Simulation summary

r2SCAN meta-GGA gives W_i in amorphous Si3N4 (+1 charge state, average over supercells) (remark: a learned potential made the glass; the guest binds to a flaw of the glass in some cells) a q_Bader(W) at the starting point of migration of 1.07 e, a net spin moment at the start of migration of 1.5 Bohr magnetons, a d_min(W–X), X = any atom, migration initial state of 2.02 angstrom and an E_strain of the glass (initial state of migration) of 5.06 eV.
G0W0@ωB97X-D3(BJ)//ωB97X-D3(BJ) predicts that gaseous TeOF4 (name: tetrafluorooxotellurium) (remark: not checked against measurements) has an IE of occupied level 2, numbered from the top with degenerate levels merged of 13.4 eV, an IE of occupied level 3, numbered from the top with degenerate levels merged of 15.1 eV, an IE of occupied level 4, numbered from the top with degenerate levels merged of 16.0 eV, an IE of occupied level 5, numbered from the top with degenerate levels merged of 16.5 eV, an IE of occupied level 6, numbered from the top with degenerate levels merged of 17.4 eV and an IE of occupied level 7, numbered from the top with degenerate levels merged of 18.1 eV.